At the DFT-r2SCAN level, amorphous Mo51Si49 (remark: a learned potential made the glass) shows a harmonic c_V at 500 K of 0.379 kJ/(kg K) and a harmonic c_V at 600 K of 0.384 kJ/(kg K).
At the r2SCAN+rVV10 level, glassy 74.9ZnO-22.6SnO2-2.6In2O3 (mol%) (remark: a learned potential made the glass) shows a harmonic c_V at 500 K of 0.513 kJ/(kg K) and a harmonic c_V at 600 K of 0.527 kJ/(kg K).
According to r2SCAN+rVV10, amorphous In53Ga21Zn16Sn10 oxide (remark: a learned potential made the glass) has a harmonic c_V at 100 K of 0.178 kJ/(kg K), a harmonic c_V at 150 K of 0.259 kJ/(kg K), a harmonic c_V at 200 K of 0.320 kJ/(kg K), a harmonic c_V at 250 K of 0.365 kJ/(kg K), a harmonic c_V at 300 K of 0.397 kJ/(kg K) and a harmonic c_V at 400 K of 0.437 kJ/(kg K).
At the DFT-r2SCAN level, amorphous Fe84B11Co5 (remark: a learned potential made the glass) shows a harmonic c_V at 100 K of 0.237 kJ/(kg K), a harmonic c_V at 150 K of 0.330 kJ/(kg K), a harmonic c_V at 200 K of 0.383 kJ/(kg K), a harmonic c_V at 250 K of 0.414 kJ/(kg K), a harmonic c_V at 300 K of 0.434 kJ/(kg K) and a harmonic c_V at 400 K of 0.456 kJ/(kg K).
At the r2SCAN+rVV10 level, glassy Si0.64Mg0.36O0.461N0.786 (remark: a learned potential made the glass) shows a harmonic c_V at 100 K of 0.223 kJ/(kg K), a harmonic c_V at 150 K of 0.391 kJ/(kg K), a harmonic c_V at 200 K of 0.538 kJ/(kg K), a harmonic c_V at 250 K of 0.661 kJ/(kg K), a harmonic c_V at 300 K of 0.761 kJ/(kg K) and a harmonic c_V at 400 K of 0.906 kJ/(kg K).
At the r2SCAN+rVV10 level, glassy 71HfO2-23.2La2O3-5.8Ta2O5 (mol%) (remark: a learned potential made the glass) shows a harmonic c_V at 500 K of 0.334 kJ/(kg K) and a harmonic c_V at 600 K of 0.343 kJ/(kg K).
According to r2SCAN+rVV10, glassy 67Nb2O5-33La2O3 (mol%) (remark: a learned potential made the glass) has a harmonic c_V at 500 K of 0.495 kJ/(kg K) and a harmonic c_V at 600 K of 0.511 kJ/(kg K).
At the r2SCAN+rVV10 level, glassy 56ZnO-30GeO2-14WO3 (mol%) (remark: a learned potential made the glass) shows a harmonic c_V at 100 K of 0.206 kJ/(kg K), a harmonic c_V at 150 K of 0.292 kJ/(kg K), a harmonic c_V at 200 K of 0.356 kJ/(kg K), a harmonic c_V at 250 K of 0.404 kJ/(kg K), a harmonic c_V at 300 K of 0.441 kJ/(kg K) and a harmonic c_V at 400 K of 0.491 kJ/(kg K).
According to r2SCAN+rVV10, glassy Ge26Te39Se35 (remark: a learned potential made the glass) has a harmonic c_V at 100 K of 0.191 kJ/(kg K), a harmonic c_V at 150 K of 0.221 kJ/(kg K), a harmonic c_V at 200 K of 0.236 kJ/(kg K), a harmonic c_V at 250 K of 0.243 kJ/(kg K), a harmonic c_V at 300 K of 0.248 kJ/(kg K) and a harmonic c_V at 400 K of 0.253 kJ/(kg K).
At the r2SCAN+rVV10 level, glassy 68.4SnO2-18.4Ga2O3-13.2In2O3 (mol%) (remark: a learned potential made the glass) shows a harmonic c_V at 100 K of 0.164 kJ/(kg K), a harmonic c_V at 150 K of 0.246 kJ/(kg K), a harmonic c_V at 200 K of 0.310 kJ/(kg K), a harmonic c_V at 250 K of 0.358 kJ/(kg K), a harmonic c_V at 300 K of 0.393 kJ/(kg K) and a harmonic c_V at 400 K of 0.439 kJ/(kg K).
At the DFT-r2SCAN level, melt-quenched amorphous Co61B34W5 (remark: a learned potential made the glass) shows a harmonic c_V at 500 K of 0.471 kJ/(kg K) and a harmonic c_V at 600 K of 0.483 kJ/(kg K).
According to r2SCAN+rVV10, glassy 74.1HfO2-20.1ZrO2-5.8Nb2O5 (mol%) (remark: a learned potential made the glass) has a harmonic c_V at 500 K of 0.366 kJ/(kg K) and a harmonic c_V at 600 K of 0.379 kJ/(kg K).
At the DFT-r2SCAN level, melt-quenched amorphous Ta62Cu23Ir8Pt7 (remark: a learned potential made the glass; some cells are partly ordered) shows a harmonic c_V at 500 K of 0.158 kJ/(kg K) and a harmonic c_V at 600 K of 0.158 kJ/(kg K).
At the r2SCAN+rVV10 level, glassy P5Se68S27 (remark: a learned potential made the glass) shows a harmonic c_V at 500 K of 0.379 kJ/(kg K) and a harmonic c_V at 600 K of 0.382 kJ/(kg K).
At the r2SCAN+rVV10 level, glassy 46.8B2O3-29SiO2-14.5Y2O3-9.7ZnO (mol%) (remark: a learned potential made the glass) shows a harmonic c_V at 100 K of 0.258 kJ/(kg K), a harmonic c_V at 150 K of 0.387 kJ/(kg K), a harmonic c_V at 200 K of 0.494 kJ/(kg K), a harmonic c_V at 250 K of 0.585 kJ/(kg K), a harmonic c_V at 300 K of 0.662 kJ/(kg K) and a harmonic c_V at 400 K of 0.782 kJ/(kg K).
At the r2SCAN+rVV10 level, amorphous Ta60Nb23La17 oxide (remark: a learned potential made the glass) shows a harmonic c_V at 100 K of 0.147 kJ/(kg K), a harmonic c_V at 150 K of 0.212 kJ/(kg K), a harmonic c_V at 200 K of 0.262 kJ/(kg K), a harmonic c_V at 250 K of 0.299 kJ/(kg K), a harmonic c_V at 300 K of 0.327 kJ/(kg K) and a harmonic c_V at 400 K of 0.364 kJ/(kg K).
At the r2SCAN+rVV10 level, amorphous Si71P18Y11 oxide (remark: a learned potential made the glass) shows a harmonic c_V at 500 K of 0.880 kJ/(kg K) and a harmonic c_V at 600 K of 0.937 kJ/(kg K).
At the DFT-r2SCAN level, melt-quenched amorphous Co78Fe11Zr11 (remark: a learned potential made the glass) shows a harmonic c_V at 500 K of 0.390 kJ/(kg K) and a harmonic c_V at 600 K of 0.393 kJ/(kg K).
According to r2SCAN+rVV10, glassy Si45N55 (3.076 g/cc) (remark: a learned potential made the glass) has a harmonic c_V at 500 K of 0.955 kJ/(kg K) and a harmonic c_V at 600 K of 1.02 kJ/(kg K).
At the DFT-r2SCAN level, amorphous Ta79Cu15Ti6 (remark: a learned potential made the glass; some cells are partly ordered) shows a harmonic c_V at 500 K of 0.158 kJ/(kg K) and a harmonic c_V at 600 K of 0.159 kJ/(kg K).
At the r2SCAN+rVV10 level, glassy Ag23Sb23Se27Te27 (remark: a learned potential made the glass) shows a harmonic c_V at 100 K of 0.189 kJ/(kg K), a harmonic c_V at 150 K of 0.209 kJ/(kg K), a harmonic c_V at 200 K of 0.218 kJ/(kg K), a harmonic c_V at 250 K of 0.222 kJ/(kg K), a harmonic c_V at 300 K of 0.224 kJ/(kg K) and a harmonic c_V at 400 K of 0.227 kJ/(kg K).
At the r2SCAN+rVV10 level, glassy Si0.95B0.05O1.83N0.096 (remark: a learned potential made the glass; the cells have voids) shows a harmonic c_V at 100 K of 0.253 kJ/(kg K), a harmonic c_V at 150 K of 0.403 kJ/(kg K), a harmonic c_V at 200 K of 0.531 kJ/(kg K), a harmonic c_V at 250 K of 0.641 kJ/(kg K), a harmonic c_V at 300 K of 0.734 kJ/(kg K) and a harmonic c_V at 400 K of 0.877 kJ/(kg K).